- Co₄La₅ in C2/m: r²SCAN mean Bader basin volume (La) 27.7 Å³, mean Bader basin volume (Co) 22.8 Å³
- In₈AgLa₂ in P4/mmm: r²SCAN mean Bader basin volume (La) 23.7 Å³, mean Bader basin volume (Ag) 21.7 Å³, mean Bader basin volume (In) 27.5 Å³
- LaPt2In3 in P6/mmm: r²SCAN mean Bader basin volume (La) 23.9 Å³, mean Bader basin volume (Pt) 24.0 Å³, mean Bader basin volume (In) 20.5 Å³
- Ga₂BaAs in Cm: r²SCAN+rVV10 mean Bader basin volume (Ba) 26.9 Å³, mean Bader basin volume (Ga) 21.2 Å³, mean Bader basin volume (As) 31.2 Å³
- Sn₄PtRh₃ in Pm: r²SCAN mean Bader basin volume (Rh) 19.2 Å³, mean Bader basin volume (Pt) 22.2 Å³, mean Bader basin volume (Sn) 18.1 Å³
- Pd₆Ni₂Cr in Fmmm: r²SCAN mean Bader basin volume (Cr) 9.9 Å³, mean Bader basin volume (Ni) 10.9 Å³, mean Bader basin volume (Pd) 15.6 Å³
- Al₂PdTi₃ in Cmmm: r²SCAN mean Bader basin volume (Ti) 12.2 Å³, mean Bader basin volume (Pd) 25.3 Å³, mean Bader basin volume (Al) 16.9 Å³
- Ti₆CP₂ in P6̄2m: r²SCAN mean Bader basin volume (Ti) 11.1 Å³, mean Bader basin volume (C) 13.8 Å³, mean Bader basin volume (P) 20.8 Å³